Calculated properties

crystal & case & functional & remark & result \\
\hline
a-In-Zn-O (In:Zn = 1:3) containing an O_i defect & site hosting a peroxo group at defect charge 0, one O having Zn neighbors at 1.98 and 2.00 Å, its partner Zn at 1.99 Å and In at 2.14 Å & r²SCAN & a learned potential made the glass; not checked against measurements, and a related check on crystals missed; a single hole may be bound too weakly; one site in one model; includes a lasting rearrangement of the glass & (0/-1) level's depth below the conduction band minimum 0.22 eV; (-1/-2) level's depth below the conduction band minimum 0.67 eV; (0/-1) level relative to the valence band maximum 0.79 eV; (-1/-2) level relative to the valence band maximum 0.35 eV \\
interstitial Ni in amorphous LaAlO$_{3}$ & q = +2, average of the lowest-energy sites of the cells & r²SCAN & this method missed its lab check; a learned potential made the glass & separation of the nickel atom from its closest neighbor 1.89 Å \\
N adsorbed on Cu(110) & N coverage 1.8 atoms/nm², lowest-energy site & r²SCAN+rVV10 on rescaled rev-vdW-DF2 geometries & the same calculation in rev-vdW-DF2 missed its lab check on pure metals & N adsorbate formation energy relative to NH$_{3}$(g) less 3/2 H$_{2}$(g) (negative means exothermic) 1.76 eV \\
bare Cu$_{2}$O(111) surface & ordered monolayer of the carboxylic acid C7HF5O2 (R-COOH → RCOO* + H*, R = pentafluorophenyl, H* on a surface anion) & BEEF-vdW on rev-vdW-DF2 geometries & this kind of calculation missed its lab check; a non-stoichiometric surface may be more stable; at one density or more, includes a rearrangement of the surface; at one density or more, protons moved, so the layer isn't quite the equation's product & surface density that minimises the energy per molecule, of the two values 2.15 and 3.23 3.23 molecules/nm² \\
H_i near the Al$_{2}$O$_{3}$/In$_{0.5}$Ga$_{0.5}$As(110) interface & 0.1 Å into the amorphous Al2O3 from interface 2, the lower (110) face of In0.5Ga0.5As against Al2O3, bonded to 1 As at charge +1, bonded to 1 As at charge -1 & HSE06 & one site in one model; one charge is only metastable; this method missed its lab check & +1/0 CTL relative to the In$_{0.5}$Ga$_{0.5}$As VBM 1.38 eV; (+1/0) charge transition level below the CBM of In$_{0.5}$Ga$_{0.5}$As -0.86 eV; +1/0 trap level above the valence band edge of amorphous Al$_{2}$O$_{3}$ 4.66 eV; trap level (+1/0) below E$_{C}$ of a-Al$_{2}$O$_{3}$ 0.78 eV \\
α-Al$_{2}$O$_{3}$ & Cr$_\text{Al}$, charge -2, spin 5/2, about C3 symmetry, nucleus: Al with 6 O at 1.83 to 1.99 Å, 3.24 Å from the atom with the most spin, mean of 3 alike & DD-PBE0 on HSE06 geometries & the isotropic part lacks core polarization & isotropic component of the aluminum-27 hyperfine interaction 2.05 MHz; ²⁷Al dipolar hyperfine coupling b (A$_{∥}$ = a$_{iso}$ + 2b) 0.59 MHz \\
short-circuited Mo(110)/HfO$_{2}$(001)/Mo(110) capacitor with a polar Pca2_1 film & 8 cation planes thick, bcc Mo strained to fit the film, abrupt single-domain model, polarization counted from cubic fluorite, with 1/2 H added for each outermost cation at its top interface, polarized toward the top interface & LDA on r²SCAN+rVV10 geometries & not checked against measurements & change in conduction band offset at the top electrode relative to the stoichiometric interface -0.12 eV \\
atomic Si on the Pt(111) surface & 2.1 Si atoms/nm², most stable site & rev-vdW-DF2 & - & height of the silicon atom over the uppermost atoms of the pristine surface 1.75 Å; Si–Pt nearest-neighbour distance 2.34 Å; QTAIM charge of Si 1.09 e \\
the gas-phase protolysis MoCl5 + HBr → MoBrCl4 + HCl & - & ωB97X-D3(BJ) & - & r(Mo–Br) for the bond formed in the first product 2.37 Å; Mo-Br Mayer BO (bond formed, product 1) 1.18; Hirshfeld atomic charge of molybdenum in product 1 0.63 e; length of the new hydrogen–chlorine bond in the second reaction product 1.28 Å; MBO of the newly formed H–Cl bond in product 2 0.99 \\
single Al adatom at a B-type step on Al(111) with Ni in every other edge site & - & transition-state theory on RPBE with r²SCAN+rVV10's prefactor & the same calculation in r2SCAN+rVV10 missed its lab check on barriers; the adatom is metastable, as it's lower once it enters or rearranges the surface; the clean slab's structure differs between functionals; the added element's arrangement is assumed & edge-diffusion jump rate per path along the base of the step at 25 °C 1000 s⁻¹; edge-diffusion jump rate per path along the base of the step at 100 °C 90000 s⁻¹; edge-diffusion jump rate per path along the base of the step at 250 °C 1.4e+07 s⁻¹; edge-diffusion jump rate per path along the base of the step at 400 °C 2.4e+08 s⁻¹ \\
Ge & nearest-neighbor S$_\text{Ge}$–Vac$_\text{Ge}$ pair, at the measured lattice, charge +1, spin 1/2, about Cs symmetry, nucleus: Ge with 4 Ge at 2.45 to 2.46 Å, 4.16 Å from the atom with the most spin & DD-PBE0 on HSE06 geometries & probably depends on the cell's size; sensitive to the k-mesh; rough, as it's sensitive to the k-mesh; the isotropic part lacks core polarization & isotropic component of the germanium-73 hyperfine tensor -5.07 MHz; anisotropic ⁷³Ge hyperfine coupling constant b (A∥ = a + 2b) -1.98 MHz \\
reconstructed clean m-HfO$_{2}$(001) surface, subsequently with O exchanged for 2 Br (0.9 per nm²) & recoil ejection of HfBr from the surface, kick along the outward normal to the group HfBr as a whole with ligands that it shared with its neighbours, which has 4 Hf-O and 1 Hf-Br bonds to the surface and whose Hf lies 1.93 Å below the highest atom, 1.06 nm² cell at 0 K & RPBE on r²SCAN geometries & not checked against measurements & unrelaxed removal energy of neutral HfBr (all atoms fixed) 16.61 eV \\